First-principles data

compound, case, functional, remark, result
Pca2_1 HfO2 (100) slab in vacuum (4 cation layers), "polar axis c, with 2 × (O replaced by 2 F) on each face per 25 Å² cell", one-shot HSE06 on r2SCAN+rVV10 orbitals and geometries, not checked against measurements, "γ_surf (mean of both faces, relative to the crystal and free HF and H2O at 0 K) -1.07 J m-2; formation energy relative to bulk monoclinic P21/c and gas-phase HF and H2O at 0 K -351.6 meV per cation; bulk energy of the parent phase with respect to monoclinic P21/c bulk 71.9 meV per cation; ΔE_rxn per O exchanged for 2 F (clean-slab reference, HF consumed, H2O formed, negative if favored) -2.019 eV; ΔIP vs. bare film (bulk VBM reference, mean of both surfaces) 1.54 eV"
reduced-density amorphous InGaZnO4 (ρ = 4.75 g cm⁻³), "Ga atom (bonded to 4 O; 3.95 Å from the defect) at interstitial H (charge +1; as a hydroxyl; nearest metals Ga at 2.6 Å, In at 2.8 Å, Ga at 2.9 Å, Zn at 3.0 Å and Zn at 3.4 Å)", r2SCAN, "not checked against measurements; a learned potential made the glass; without the cell's charged background, about 0.2 eV higher per unit of positive charge; with the core hole its sign may differ", "initial-state Ga 1s core-level binding energy shift relative to the Ga average in the defect-free film 0.17 eV; Ga 1s binding energy shift in the initial-state approximation, relative to the same atom without the defect 0.12 eV"
pristine Ru(0001), "reaction CHO2* → CHO* + O* at a full inhibitor layer of HCOOH (bound by HCOOH → CHO2* + ½ H2; 7.6 per nm²), 1.57 nm² cell", rev-vdW-DF2//r2SCAN+rVV10, r2SCAN+rVV10 missed its lab check on layers' densities and losses; a higher saddle may lie on the way, ΔE‡ 1.92 eV
Si (Fd-3m) with Sn on 1.56% of the Si sites (7.7×10²⁰ cm⁻³), "periodic array of neutral dopants, at the undoped r2SCAN lattice, no spin-orbit coupling", TASK on r2SCAN geometries, not checked against measurements, "scattering potential of the dopant for conduction electrons (product of cell volume and r.m.s. matrix element, wave vector change 0.58 Å⁻¹, 0.04 eV from the band edge) 15 eV Å³"